First-principles data

compound	symmetry	system	method	cell volume per atom [Å3/atom]
K2TeI6	Fm-3m	-	r2SCAN+D3(BJ)-ATM	43.1
tetragonal Sc$_2$Zr$_2$CoNiZn$_2$	I4mm, tetragonal	under 8 GPa	HSE06	16.1